First-principles data

hexagonal AuIn (No. 194) | LAK | formation energy per atom -0.25 eV/atom [observed: AuIn (phase not stated): formation enthalpy = -10.8 kcal/mol (298.15 K)]
Ga6PNSb4 (C222) | MACE-MPA-0 (machine-learned potential) | formation energy per atom -0.08 eV/atom
monoclinic CNTaTi3 (No. 8) | DFT-LDA (remark: doubtful: it includes the strain energy of another functional's geometry) | formation energy per atom -1.05 eV/atom
cubic BiInO2Y6 (No. 225) | BEEF-vdW | formation energy per atom -1.39 eV/atom
tetragonal CrMnV4 (No. 123) | r²SCAN | formation energy per atom -0.06 eV/atom
monoclinic CaMn2P2 (No. 11) | GGA-PBEsol (remark: doubtful) | formation energy per atom -0.73 eV/atom
Ni2SnSb (R-3m) | MACE-MPA-0 (machine-learned potential) | formation energy per atom 0.04 eV/atom
Cs4Cd2SeS3 (Cm) | GGA-PBEsol | formation energy per atom -1.03 eV/atom
tetragonal NbRhTa2 (No. 123) | HSE | formation energy per atom -0.37 eV/atom
monoclinic Ge2Pt2STe (No. 4) | r²SCAN | formation energy per atom -0.51 eV/atom
tetragonal NaP2RbZn2 (No. 99) | r²SCAN+D3(BJ) | formation energy per atom -0.50 eV/atom
Sr2PbSnO6 (P21/c) | HSE | formation energy per atom -1.98 eV/atom
tetragonal AgAuZr (No. 107) | AM05 | formation energy per atom -0.38 eV/atom
Nb6C2ON3 (Cm) | GGA-PBEsol | formation energy per atom -1.13 eV/atom
triclinic AlCdInSeTe3 (No. 1) | DFT-LDA | formation energy per atom -0.43 eV/atom
tetragonal Al2AsSb (No. 115) | PET-MAD-S 1.6 (machine-learned potential) | formation energy per atom -0.40 eV/atom